β-Si3N4 (P6_3/m), cadmium incorporated on the silicon sublattice; DD-RSH-CAM (remark: this charge state isn't settled); nearest-neighbor Cd-N distance (charge state +1) 2.03 angstrom; displacement of Cd from the lattice site in charge state +1 0.10 angstrom; nearest-neighbor Cd-N distance (charge state 0) 2.03 angstrom; displacement of Cd from the lattice site in charge state 0 0.13 angstrom
zero-bias junction of w-AlN(0001) with Ni-terminated NiSi2(001) on both sides, 8 cation planes thick, fluorite-type NiSi2 strained to fit the film, abrupt single-domain model, polarized from bottom to top, with one N vacancy in the outermost layer at the top interface, one per 75 Å², neutral cell, planes counted from the interface that the polarization points away from; r²SCAN+rVV10 (remark: not checked against measurements; an electrode reconstructed); plane-resolved DOS at E = EF in cation plane no. 7 0.0041 per eV per cation; plane-resolved DOS at E = EF in cation plane no. 8 0.018 per eV per cation
the reaction RuH2(PF3)3* → RuH(PF3)3* + H* on Al/Ru-terminated RuAl(110); rev-vdW-DF2 (remark: this method missed its lab check); reaction barrier measured from the adsorbed reactant 0.01 eV
the reaction Mo(HBr)NBr2* → MoNBr2* + HBr* on Mo/N-terminated β-Mo2N(001); rev-vdW-DF2 (remark: the saddle has no imaginary mode on a rigid slab); Mo–Br distance in the transition state, breaking bond 3.66 angstrom; net Bader charge of the adsorbate at the transition state -0.96 e; zero-point energy correction to the forward activation energy 0.00 eV
bixbyite Y2O3, calcium incorporated on the yttrium sublattice adjacent to germanium incorporated on the yttrium sublattice, charge +1, spin 1/2, on the Y site with 6 O at a mean 2.28 Å and the Y site with 6 O at a mean 2.28 Å, about C1 symmetry, nucleus: O with 4 Y at 2.20 to 2.36 Å, 2.75 Å from the atom with the most spin; r²SCAN on HSE06 geometries; ¹⁷O quadrupolar coupling constant CQ 1.18 MHz; local spin population from Voronoi analysis 0.084 electrons
gas-phase insertion reaction of GeH2 with WO2Cl2 giving WO2(GeH2Cl)Cl; transition-state theory with Eckart tunneling on CCSD(T)//ωB97X-D3(BJ) (remark: the same calculation in ωB97M-V missed its lab check on rates; in ωB97M-V at 300 °C it's limited by collisions, so only an upper bound; overstated, as the saddle lies below the reactants; may be far slower at low pressure; its basis overbinds saddles with such heavy atoms, so the barrier is probably too low); log₁₀[k∞(100 °C)/(cm³ molec⁻¹ s⁻¹)] -9.5; log₁₀[k∞(200 °C)/(cm³ molec⁻¹ s⁻¹)] -9.5; log₁₀[k∞(300 °C)/(cm³ molec⁻¹ s⁻¹)] -9.4; log₁₀[k∞(400 °C)/(cm³ molec⁻¹ s⁻¹)] -9.4
zinc-blende GaP (F-43m), Sb migration by the interstitial mechanism, path: the lowest for long-range travel, charge +1; HSE06 hybrid DFT (remark: not checked against measurements); migration barrier Em 1.28 eV
α-cristobalite SiO2(101) with 4.9 single silanols per nm², C atom (in a molecule with no bond to the surface; bonded to 3 H and C; one of 3 alike) of intact adsorbed tBuNHNH2, coverage 0.61 per nm²; HSE06 ΔSCF on r²SCAN+rVV10 geometries (remark: its lab check passed, but had no case like this); C 1s binding energy (referenced to the vacuum level of the adsorbate-free surface, calibrated to one measured line) 290.79 eV
amorphous In-Ga-Zn oxide (In:Ga:Zn = 5:1:6), O atom (neighbours Ga at 1.89 Å (which has 4 O), In at 2.16 Å (4 O), In at 2.30 Å (5 O), In at 2.39 Å (5 O); 2.77 Å from the defect) at interstitial H (charge -1; as H on metal; nearest metals Zn at 1.6 Å, In at 2.0 Å, In at 3.3 Å, In at 3.3 Å and Zn at 3.4 Å); r²SCAN ΔSCF (remark: not checked against measurements; a learned potential made the glass; usually not the lowest form at this charge; without the cell's charged background, about 0.2 eV higher per unit of positive charge); core-electron binding energy shift ΔCEBE of O 1s from the O mean in the defect-free film 0.19 eV
reaction Rh(Cp)* → Rh(cyclo[CCHCHCHCH])* + H* on Al/Rh-terminated RhAl(110) precovered with 2.0 Al(CH3) per nm², simulation cell of 1.01 nm² in the surface plane; rev-vdW-DF2 (remark: this method puts whole depositions too far uphill; an adsorbed state may be short-lived); ΔE of reaction with adsorbates at infinite separation 0.53 eV
HfO2 (Pca2_1), carbon incorporated on the oxygen sublattice adjacent to nitrogen incorporated on the oxygen sublattice, charge state -1, 4-fold coordinated O site, C1 symmetry; r2SCAN meta-GGA; C–N bond length at the defect 1.620 angstrom; total spin magnetic moment 0 μB
alpha-Al2O3, nickel interstitial, net magnetization 0 μB (q = 0), 1 μB (q = -1); DD-r²SCAN + one-dimensional multiphonon theory with HSE06 coupling (remark: one charge is never the lowest (negative U); from an extrapolated curve; such values missed their lab check badly, and real capture can be far faster); direct NMP electron capture cross section, 300 K, charge state 0 6.8e-15 cm²
pristine Mo(110), surface Mo atom (bonded to 10 Mo, and to 2 C of the adsorbate; level with the adsorbate-free surface's top heavy atom) beside intact adsorbed CoCp2, adsorbed at an areal density of 0.89/nm²; RPBE ΔSCF on r²SCAN+rVV10 geometries (remark: its lab check passed, but had no case like this; partly dissociated, with a bond stretched by over 18%); Mo 3d5/2 BE (vs. EF, one-point calibration to experiment) 227.75 eV; XPS chemical shift of Mo 3d5/2 from the substrate component -0.15 eV
chlorinated rutile TiO2(110), with 2.6 terminal Cl and 2.6 bridging Cl per nm², F atom (bonded to Ti of the surface) of reacted F2 (split into 2 × F (on Ti)), adsorbed at an areal density of 0.87/nm²; PBEsol ΔSCF on r²SCAN+rVV10 geometries (remark: its lab check passed, but had no case like this; other products may be lower); F 1s binding energy (referenced to the vacuum level of the adsorbate-free surface, calibrated to one measured line) 690.32 eV
aqueous cleavage of the Si-O bond of Si(NH2)(OH)2-OSiH3 (a cluster model of silicon oxynitride) by HO2⁻ (keeping its O-O bond), 3 additional explicit H₂O, etchant at 1 mol L⁻¹, associative reaction path; DLPNO-CCSD(T)/CBS//B3LYP-D4 plus ωB97M-V/SMD solvation (remark: this method missed its lab check); Δ‡G at 25 °C (greatest increase from the reactants or any preceding local minimum) 47.9 kJ mol⁻¹; log10(k_Eyring/s⁻¹) per bond at 25 °C with 1 mol/L etchant 4.4
gaseous AlCl3(NHMe2), name: trichloro(dimethylamine)aluminium; G0W0@ωB97X-D3(BJ)//ωB97X-D3(BJ) (remark: not checked against measurements); binding energy of occupied level 14, counted from the highest, with levels of like energy grouped 22.9 eV; binding energy of occupied level 15, counted from the highest, with levels of like energy grouped 24.4 eV; binding energy of occupied level 16, counted from the highest, with levels of like energy grouped 24.5 eV; binding energy of occupied level 17, counted from the highest, with levels of like energy grouped 30.5 eV
ZrN (Fm-3m), Br migration by the interstitial mechanism, at rest Br takes a site of N and pushes that atom out, at the highest saddle for diffusion in three dimensions, Br next to 4 N and 4 Zr, host N displaced off the lattice sites; r2SCAN meta-GGA (remark: rough, from a coarse k-mesh); defect relaxation volume 33.4 Å³
amorphous In-Ga-Zn oxide (In:Ga:Zn = 1:3:6), O atom (bonded to 1 In and 3 Zn at 1.98 to 2.14 Å), defect-free, quenched sample 5; r²SCAN with semicore states (remark: such values missed their lab check; a learned potential made the glass); ¹⁷O quadrupole coupling constant (C_Q) -3.53 MHz
amorphous In-Ga-Zn oxide (In:Ga:Zn = 1:1:2), H atom (neighbours Zn at 1.77 Å (which has 3 O), In at 1.93 Å (4 O); nearest O at 2.65 and 2.70 Å) at an O vacancy holding one H (charge 0; as H on metal; the missing O was bonded to 2 In and 2 Zn; nearest metals In at 2.0 Å, Zn at 2.1 Å, In at 2.2 Å, Zn at 2.2 Å and Zn at 3.5 Å); r2SCAN meta-GGA (remark: not checked against measurements; a learned potential made the glass; this form is never the stable one in HSE06); Fermi contact term of the ¹H hyperfine interaction 107 MHz; ¹H hyperfine coupling tensor principal component (smallest in magnitude) 102 MHz; ¹H HFCC (intermediate-magnitude principal component) 104 MHz; principal hyperfine parameter Aii of ¹H (largest in magnitude) 117 MHz
In-Ga-O in the amorphous phase (In:Ga at. ratio 1:5), O vacancy holding one H (charge 0; as H on metal; the missing O was bonded to 3 Ga; nearest metals Ga at 1.9 Å, Ga at 1.9 Å, Ga at 2.5 Å, Ga at 3.3 Å and Ga at 3.5 Å); LAK on r²SCAN geometries (remark: not checked against measurements; a learned potential made the glass; this form is never the stable one in HSE06); second-moment width √M2 of the full In, Ga and H ESR hyperfine envelope 97.0 mT; standard deviation of the complete electron paramagnetic resonance line shape from hyperfine coupling to all indium, gallium and hydrogen nuclei but the single largest contributor 10.3 mT; unpaired-spin participation ratio relative to the cell size (about 180 atoms) 0.033
a-In–Ga–Zn–O with cation ratio In:Ga:Zn = 4:1:1, O atom (bonded to 2 In, 1 Ga and 1 Zn; 3.92 Å from the defect) at interstitial H (charge +1; as a hydroxyl; nearest metals Ga at 2.7 Å, In at 2.7 Å, In at 2.8 Å, In at 2.9 Å and In at 3.0 Å); r2SCAN meta-GGA (remark: such values missed their lab check; a learned potential made the glass; includes a lasting rearrangement of the glass); ¹⁷O quadrupole coupling constant (C_Q) 2.98 MHz; ηQ 0.45
CuAl2 (I4/mcm), freestanding 1.12-nm-thick (101)-oriented thin film, 18 atomic planes, both sides ending in Al 0.34 Å above the adjacent Cu plane as cut, ordered H overlayer adsorbed on the upper side at 4.3 atoms nm⁻², current in the [1-1-1] direction at 300 K; PBEsol on rescaled r²SCAN geometries (remark: not checked against measurements); ballistic conductance per width G/W at -0.2 eV relative to the Fermi level 7.72 G₀/nm; ballistic conductance per width G/W at -0.1 eV relative to the Fermi level 7.91 G₀/nm; ballistic conductance per width G/W at +0.1 eV relative to the Fermi level 6.81 G₀/nm; ballistic conductance per width G/W at +0.2 eV relative to the Fermi level 7.24 G₀/nm
a-In–Ga–Zn–O with cation ratio In:Ga:Zn = 3:2:1, Zn atom (bonded to 5 O; 3.52 Å from the defect) at an O vacancy holding two H (charge +2; as one H on metal and a hydroxyl; the missing O was bonded to 2 In, 1 Ga and 1 Zn; nearest metals Zn at 1.8 Å, Ga at 1.9 Å, In at 2.8 Å, In at 2.8 Å and In at 3.2 Å); r2SCAN meta-GGA (remark: such values missed their lab check; a learned potential made the glass; the sign means little, as η is near 1); ⁶⁷Zn quadrupolar coupling constant C_Q -11.0 MHz; ηQ 0.90
the reaction NH3* + Cl* → NH2* + HCl* on Al-terminated D023-ZrAl3(110); harmonic transition-state theory on rev-vdW-DF2 (remark: this method missed its lab check on barriers); log10 of the forward rate constant in s⁻¹ at 200 °C, per site at unit coverages -2.8; log10 of the forward rate constant in s⁻¹ at 300 °C, per site at unit coverages -0.2; log10 of the forward rate constant in s⁻¹ at 400 °C, per site at unit coverages 1.6; lg(k_rev/s⁻¹) at 300 °C, site-normalised, unit coverages 7.0
In-Ga-O in the amorphous phase (In:Ga at. ratio 3:1), O atom (bonded to 3 In; 2.84 Å from the defect) at interstitial H (charge -1; as a hydroxyl; nearest metals Ga at 2.4 Å, In at 2.4 Å, In at 2.5 Å, In at 2.7 Å and In at 3.5 Å); r2SCAN meta-GGA (remark: not checked against measurements; a learned potential made the glass; metals trap two of the electrons, and in HSE06 such forms are almost never as stable as charge +1; includes a lasting rearrangement of the glass; without the cell's charged background, about 0.2 eV higher per unit of positive charge; with the core hole its sign may differ); initial-state O 1s core-level shift (CLS) from the mean O binding energy in the defect-free film 0.01 eV; O 1s binding energy shift in the initial-state approximation, relative to the same atom without the defect -0.09 eV
Zn_Hf defect near the interface between amorphous HfO2 and the amorphous InGaZn4O7 beneath it, site in the amorphous HfO2 film, 1.9 Å off interface 2, CN = 8 (O); HISS (remark: one site in one model; a metastable level in HSE06; includes a wider rearrangement of the stack; a charge may be bound only by the small cell; the same calculation in HSE06 missed its lab check); trap energy ET − EV for the -1/-2 transition, with respect to the a-InGaZn4O7 valence band 1.51 eV
reaction Ir(C2H4)2(acac)* → Ir(C2H4)(acac)* + C2H4* on Ir(211) precovered with 7.7 NH per nm², 1.82 nm² cell, acac: acetylacetonate; harmonic transition-state theory on rev-vdW-DF2 (remark: this method missed its lab check on clean surfaces' barriers; the barrier may be far too high, as the path may not begin at the reactant's lowest pose; any barrier to entering the layer is left out; may be too fast, as any rise to the separated fragments isn't counted); log10 γ (reaction probability per gas-phase collision with the surface, no blocking by the layer, 300 °C) 0.0
a-In–Ga–Zn–O with cation ratio In:Ga:Zn = 1:2:1, Ga atom (bonded to 4 O at 1.81 to 1.94 Å), undefected host, quenched structure no. 6; LAK on r²SCAN geometries (remark: such values missed their lab check; a learned potential made the glass); ⁷¹Ga C_Q 18.4 MHz
CoSi2 (Fm-3m), interstitial B, most stable site, B takes a site of Co and pushes that atom out, B next to 8 Si, host Co displaced off the lattice sites, B taken from α-rhombohedral B; r2SCAN meta-GGA (remark: not checked against measurements; the lowest interstitial has a host atom off its site, which may take a high barrier to reach; in the undisturbed crystal it would dissolve less, bind to vacancies much more strongly and perhaps move faster); solution energy without ZPE correction 0.78 eV
H-terminated Si(111) (one H per surface Si atom), recoil ejection of H from the surface, θ = 25° from the outward normal, φ random over open azimuths, highest atom H bound to the surface by 1 H-Si bond, 1.15 nm² cell, T = 0 K; HSE06 on r²SCAN geometries (remark: the same calculation in r2SCAN missed its lab check on differences between elements' cohesive energies); energy cost of removing a neutral hydrogen atom with all atomic positions fixed 3.50 eV
aqueous-phase reaction [TiO(H2O)5]²⁺ + C2H5NO2 → [Ti(C2H4NO2)(OH)(H2O)3]²⁺ + 2 H2O, ligand, in any protonation state: acetohydroxamate; ωB97M-V/SMD//B3LYP-D4 with no outer waters (remark: not checked against measurements, and ωB97M-V/SMD's mean absolute error on binding constants is 9.3 log units); log K value for the reaction at 25 °C 3.7; standard-state reaction Gibbs free energy (25 °C) -20.9 kJ mol⁻¹
CaF2 (Fm-3m), La on Ca's site next to interstitial F, in its lowest form at each charge; DD-r²SCAN (remark: not checked against measurements); relaxation volume of the defect with charge +1, electron chemical potential at the VBM 16.2 Å³; Ω_rel for q = +1 with EF at the conduction-band minimum 27.6 Å³